Task: estimate the GGA-PBEsol result for Co2RuO4 [Imma, #74].
Answer: magnetic moment per atom 0.39 μB/atom